Simulation summary

formula  symmetry  theory  computed band gap E_g [eV]
hexagonal Co9Ni2Ir  P-62m  hybrid DFT (HSE06)  0.00